First-principles data

Q: What does DFT-HSE06 give for N substituting for S in Cu2GeS2Te (space group Imm2) (1 in 10)?
A: The calculated maximum gap around the Fermi energy is 0.997 eV and the calculated occupied-unoccupied gap is 0.000 eV.